Calculated properties

| Crystal | System | Theory | Remark | Result |
|---|---|---|---|---|
| solid Fe(C8H18N3)2(tmeda) (C8H18N3 has SMILES CC(C)(C)N=N[N-]C(C)(C)C) | molecular crystal, space group C2/c, 2 formula units per primitive cell | r²SCAN-D4//rev-vdW-DF2 | the same calculation in rev-vdW-DF2 missed its lab check on differences between like compounds | sublimation energy excluding zero-point and thermal contributions 122.5 kJ/mol; enthalpy of sublimation at 298 K, estimated as the static sublimation energy minus 2RT 117.5 kJ/mol; D4 dispersion contribution to the static sublimation energy 88.9 kJ/mol |
| non-crystalline In–Ga–Zn oxide with [In]:[Ga]:[Zn] = 1:2:1 | O atom (neighbours Ga at 1.81 Å (which has 4 O), Ga at 1.85 Å (4 O), In at 2.31 Å (3 O); 3.57 Å from the defect) at an O vacancy holding one H (charge -1; as H on metal; the missing O was bonded to 1 In, 1 Ga and 1 Zn; nearest metals In at 1.6 Å, Zn at 1.9 Å, Ga at 2.1 Å, Ga at 3.1 Å and Ga at 3.3 Å) | HSE06 ΔSCF on r²SCAN geometries | not checked against measurements; a learned potential made the glass; it may ionize in a larger cell; metals trap two of the electrons, and in HSE06 such forms are almost never as stable as charge +1; includes a lasting rearrangement of the glass; without the cell's charged background, about 0.2 eV higher per unit of positive charge | ΔE_B(O 1s) with respect to the pristine-film O average -0.35 eV |
| wet-etch step hydrolysing the Ge-H bond of GeH2(SiH3)-H (SiGe cluster model) with water and assisting H3PO4 | 3 further explicit waters, etchant at 1 mol/L, direct path with no adduct | LC-ωPBE-D3(BJ)/SMD//B3LYP-D4 | this method missed its lab check; the change with temperature is unreliable; ωB97M-V's barriers for Ge and SiGe are far above those from measured etch rates | log10 of the Eyring rate constant per bond (s⁻¹) at 80 °C and 1 M etchant -12.0; log10 of the Eyring rate constant per bond (s⁻¹) at 160 °C and 1 M etchant -9.1 |
| unpassivated (0001) face of hexagonal La2O3 | ordered monolayer of the alcohol C8H18O (R-OH → RO* + H*, R = octyl, H* on a surface anion), 2.99 molecules per nm², 2 per cell | r²SCAN+rVV10 on rev-vdW-DF2 geometries | not checked against measurements; includes a rearrangement of the surface | grafting energy per molecule from the vapour onto the ungrafted surface (favourable when negative) -1.86 eV |